Simulation summary

With PET-OMAD-S (machine-learned potential), we obtain for matlockite (PbFCl) [P4/nmm] (-4.5% uniaxial strain along [001]) an energy relative to the unstrained cell of 5.096 meV/atom and a uniaxial stress, positive in tension of -1.735 GPa.
Calculations on tetragonal ScBa2BiO6 [P4/mmm] (+4.5% biaxial strain in the (001) plane) with PET-OMat-S (machine-learned potential) yield an energy relative to the unstrained cell of 45.16 meV/atom and a mean in-plane stress, positive in tension of 9.392 GPa.